F atom loss from gaseous BFI to form BI by ωB97M-V//ωB97X-D3(BJ) (remark: not checked against measurements) => ΔE_diss(0 K) 5.61 eV
F atom loss from gaseous ZrF4(CO) to form ZrF3(CO) by ωB97M-V//ωB97X-D3(BJ) (remark: not checked against measurements) => ΔE_diss(0 K) 6.51 eV
gas-phase dissociation ScCl2(OEt) → ScCl2 + OEt by r2SCAN-D4//ωB97X-D3(BJ) (remark: not checked against measurements; a structure keeps a stray imaginary mode) => ΔE_diss(0 K) 4.97 eV
the gas-phase dissociation RhCp(CO)(CNMe) → Rh(CO)(CNMe) + Cp, CNMe: methyl isocyanide by B2GP-PLYP-D3(BJ)//ωB97X-D3(BJ) (remark: not checked against measurements) => ΔE_diss(0 K) 3.83 eV
gas-phase dissociation SiH2(NEt2) → SiH2 + NEt2 by ωB97M-V//ωB97X-D3(BJ) (remark: not checked against measurements) => ΔE_diss(0 K) 2.80 eV
the gas-phase dissociation RuCl3Br → RuCl3 + Br by B2GP-PLYP-D3(BJ)//ωB97X-D3(BJ) (remark: not checked against measurements; a ground state's spin is unsure) => ΔE_diss(0 K) 2.23 eV
the gas-phase dissociation TaOI → TaO + I by PBE0-D3(BJ)//ωB97X-D3(BJ) (remark: not checked against measurements; includes a large, rough spin-orbit shift; a ground state's spin is unsure) => ΔE_diss(0 K) 3.15 eV
gas-phase dissociation Sn(OH)(dmap) → Sn(OH) + dmap, dmap: 1-dimethylamino-2-propoxo by ωB97M-V//ωB97X-D3(BJ) (remark: not checked against measurements) => ΔE_diss(0 K) 4.18 eV
F atom loss from gaseous IrF3(OH) to form IrF2(OH) by PBE0-D3(BJ)//ωB97X-D3(BJ) (remark: not checked against measurements) => ΔE_diss(0 K) 3.75 eV
gas-phase dissociation W(CO)4(CNMe) → W(CO)4 + CNMe, CNMe: methyl isocyanide by B2GP-PLYP-D3(BJ)//ωB97X-D3(BJ) (remark: not checked against measurements) => ΔE_diss(0 K) 2.28 eV
the gas-phase dissociation SiCl2(SMe2) → SiCl2 + Me2S by CCSD(T)//ωB97X-D3(BJ) (remark: not checked against measurements) => ΔE_diss(0 K) 0.70 eV
gas-phase dissociation InMe(NH2)2 → In(NH2)2 + CH3 by B2GP-PLYP-D3(BJ)//ωB97X-D3(BJ) (remark: not checked against measurements) => ΔE_diss(0 K) 2.67 eV
S atom loss from gaseous WS2 to form WS by CCSD(T)//ωB97X-D3(BJ) (remark: not checked against measurements; a ground state's spin is unsure) => ΔE_diss(0 K) 5.05 eV
Cl atom loss from gaseous SiCl2I2 to form SiClI2 by ωB97M-V//ωB97X-D3(BJ) (remark: not checked against measurements) => ΔE_diss(0 K) 4.48 eV
Br atom loss from gaseous BrCN to form CN, parent molecule: cyanogen bromide by PBE0-D3(BJ)//ωB97X-D3(BJ) (remark: not checked against measurements) => ΔE_diss(0 K) 3.97 eV
gas-phase dissociation MoMeCl4 → MoMeCl3 + Cl by PBE0-D3(BJ)//ωB97X-D3(BJ) (remark: not checked against measurements) => ΔE_diss(0 K) 2.12 eV
gas-phase dissociation EtC≡CEt → CH3CH2CC + C2H5, parent molecule: 3-hexyne by CCSD(T)//ωB97X-D3(BJ) (remark: not checked against measurements) => ΔE_diss(0 K) 5.29 eV
gas-phase dissociation Sn(O)Me → SnMe + O by ωB97M-V//ωB97X-D3(BJ) (remark: not checked against measurements) => ΔE_diss(0 K) 3.61 eV
H atom loss from gaseous TiHCl3 to form TiCl3 by CCSD(T)//ωB97X-D3(BJ) (remark: not checked against measurements; some of this molecule's thresholds have a large triples correction) => ΔE_diss(0 K) 2.26 eV
the gas-phase dissociation SiH2I2 → SiH2I + I by ωB97M-V//ωB97X-D3(BJ) (remark: not checked against measurements) => ΔE_diss(0 K) 3.04 eV
gas-phase dissociation MoO2MeCl → MoO2Cl + CH3 by CCSD(T)//ωB97X-D3(BJ) (remark: not checked against measurements; some of this molecule's thresholds have a large triples correction) => ΔE_diss(0 K) 2.97 eV
O atom loss from gaseous ClNO to form NCl by PBE0-D3(BJ)//ωB97X-D3(BJ) (remark: not checked against measurements) => ΔE_diss(0 K) 5.18 eV
gas-phase dissociation RhCp(PMe3) → Rh(PMe3) + Cp by ωB97M-V//ωB97X-D3(BJ) (remark: not checked against measurements; a ground state's spin is unsure) => ΔE_diss(0 K) 2.90 eV
gas-phase dissociation GeMe3(NHtBu) → GeMe3 + NHtBu by r2SCAN-D4//ωB97X-D3(BJ) (remark: not checked against measurements) => ΔE_diss(0 K) 3.24 eV